Computed values

DFT (PBEsol) predicts that a (100)-oriented surface of CaPd2As2 (I4/mmm, #139) (slab thickness = 8.6 Å) has a near-Fermi-level density of states (DOS, window half-width ≈ 0.2 eV) of 0.437 states/eV per atom.
DFT-LDA predicts that a two-dimensional (2D) nanosheet of Ti5AlI2 (I4/mmm, #139) (layer number N = 1) has a near-Fermi-level density of states (DOS, window half-width ≈ 0.2 eV) of 1.020 states/eV per atom.
DFT-LDA predicts that a (11-20)-oriented surface of TiCrC2 (R-3m, #166) (slab thickness = 8.8 Å) (remark: doubtful) has a near-Fermi-level density of states (DOS, window half-width ≈ 0.2 eV) of 0.465 states/eV per atom.
DFT (PBE) predicts that a (110)-oriented surface of rock-salt titanium carbide (slab thickness = 9.2 Å) has a near-Fermi-level density of states (DOS, window half-width ≈ 0.2 eV) of 0.373 states/eV per atom.
DFT (PBE) gives RuIr (R-3m, #166) a near-Fermi-level density of states (DOS, window half-width ≈ 0.2 eV) of 0.897 states/eV per atom and an average Fermi velocity of 7.080 10⁵ m/s.
rSCAN predicts that a two-dimensional (2D) nanosheet of arsenic (Cmce, #64) (number of layers: 3) has a near-Fermi-level density of states (DOS, window half-width ≈ 0.2 eV) of 0.052 states/eV per atom.
r2SCAN meta-GGA predicts that a (111)-oriented surface of AuCu3-type LaPd3 (slab thickness = 9.8 Å) has a near-Fermi-level density of states (DOS, window half-width ≈ 0.2 eV) of 0.307 states/eV per atom.
DFT (PBE) gives a (10-11)-oriented surface of hexagonal GST124 (R-3m, #166) (slab thickness = 11.2 Å) (remark: doubtful) a near-Fermi-level density of states (DOS, window half-width ≈ 0.2 eV) of 0.392 states/eV per atom.
PBE+D3(BJ) predicts that a sheet of HfTaSe4 (P2/m) (1 layer) has a near-Fermi-level density of states (DOS, window half-width ≈ 0.2 eV) of 0.364 states/eV per atom.
DFT (PBE) gives the (010) surface of Si3Ge (Cc) (13.5 Å film, hydrogen-capped) (remark: doubtful) a near-Fermi-level density of states (DOS, window half-width ≈ 0.2 eV) of 0.033 states/eV per atom.
DFT-LDA predicts that a (11-20)-oriented surface of CSi3 (P3m1, #156) (slab thickness = 10.1 Å) has a near-Fermi-level density of states (DOS, window half-width ≈ 0.2 eV) of 0.168 states/eV per atom.
DFT (PBEsol) gives a (010)-oriented surface of PdAuSn8 (C222, #21) (slab thickness = 17.6 Å) a near-Fermi-level density of states (DOS, window half-width ≈ 0.2 eV) of 0.469 states/eV per atom.